Calculated properties

Task: estimate the r²SCAN+D4 result for the (01$\bar{1}$8) Ac$_2$Ge$_2$Te surface (space group R$\bar{3}$m, no. 166).
Answer: WF 3.3 eV

Q: What does r2SCAN give for TmCuIn2 (space group I4/mmm)?
A: The cell volume per atom is 21 A^3/atom.

Task: estimate the HSE06 result for ordered Cd$_{0.2}$Zn$_{0.8}$Te (space group P3m1, no. 156).
Answer: theoretical minimum vertical gap between the valence and conduction bands 1.78 eV, theoretical E$_{gap}$ with SO coupling 1.47 eV, density ρ 5.55 g/cc and energy relative to the most stable decomposition products 17 meV/atom

Task: estimate the r2SCAN result for ZrNb$_2$C (space group Cmmm, no. 65).
Answer: ratio of the second-largest to the largest principal plasma energy 0.76, solar absorptivity of a planar surface 42 %, T$_{vis}$ (daylight, 200 nm thick film) 0.00 %, LSPR quality factor −ε′/ε″ (λ = 555 nm) 0.00, optical reflectance for 555 nm light 53 % and polarised reflectance contrast ΔR at 555 nm 8 points

Q: What does r²SCAN+rVV10 give for ZrNb$_2$H$_6$ (space group Immm, no. 71)?
A: The magnetic moment per atom is 0.0 Bohr magnetons per atom.

Q: What does r²SCAN+rVV10 give for Li$_2$CdI$_4$ (space group Pnma, no. 62)?
A: The density ρ is 4.60 g/cc, the energy relative to the most stable decomposition products is 18 meV/atom and the atomization energy per atom is 2.55 eV atom⁻¹.

Q: What does r2SCAN give for Mg$_2$AuTaO$_6$ (space group P2$_1$/m, no. 11) (gap: HSE06, wavelength: 589, thickness: 500)?
A: The theoretical Kane energy parameter of the lowest vertical band-to-band transition is 0.00 eV.

Task: estimate the r²SCANh result for ScV$_2$O$_6$ (space group Cm, no. 8) (remark: the magnetic order is undecided).
Answer: magnetic moment per atom 0.1 Bohr magnetons per atom

Q: What does r2SCAN give for MgPd$_3$Sn (space group Cmcm, no. 63)?
A: The density ρ is 9.43 g/cc, the energy relative to the most stable decomposition products is 35 meV/atom, the atomization energy per atom is 4.05 eV atom⁻¹ and the DOS at the Fermi level is 0.31 per eV per atom.

Task: estimate the HSE06 result for beta-trisilicon tetranitride (space group P6$_3$/m, no. 176).
Answer: theoretical band gap E$_g$ 5.8 eV
In the lab, Si3N4 (amorphous) shows a band gap of 5.0 eV (298 K).

Q: What does Boltzmann equation in r²SCAN+rVV10 give for BiSbTe$_3$ (space group P2/m, no. 10)?
A: The r2SCAN BTE coherent share of κ$_{lat}$ at 300 K is 10.37 %, the lattice thermal conductivity anisotropy ratio κ$_{max}$/κ$_{min}$ at 300 K (BTE, r2SCAN) is 3.59, the smallest principal value of the lattice thermal conductivity tensor at 300 K from the Boltzmann transport equation with r²SCAN is 0.52 W/(m K), the average frequency-normalised phonon linewidth at 300 K (Boltzmann transport, r2SCAN) is 2.95 % and the orientation-averaged phonon thermal conductivity at 300 K from r²SCAN Boltzmann transport calculations is 1.39 W/(m K).
In the lab, BiSbTe3 (R-3m) shows a thermal conductivity of 1 W/(m K) (lattice part, p-type).

Q: What does HSE06 give for Ca$_5$VO$_6$ (space group C2/m, no. 12)?
A: The theoretical band gap E$_g$ is 3.2 eV.

Q: What does r2SCAN give for Ni$_7$PdGe$_8$ (space group P$\bar{1}$, no. 2)?
A: The magnetic moment per atom is 0.0 Bohr magnetons per atom.

Task: estimate the r2SCAN result for MgHf$_4$N$_5$ (space group C2/m, no. 12).
Answer: cell volume per atom 11 A^3/atom

Task: estimate the rev-vdW-DF2 result for antimony selenide bromide (space group Pnma, no. 62).
Answer: theoretical band gap E$_g$ 1.2 eV
When it is measured, the band gap is 1.84 eV (SbSI type).

Task: estimate the QSGW with the vertex result for Sr$_2$ScSbO$_6$ (space group P2$_1$/c, no. 14).
Answer: E$_g$ (QSGW with vertex corrections) 7.30 eV and lowest direct QP bandgap (QSGW incl. vertex correction) 7.30 eV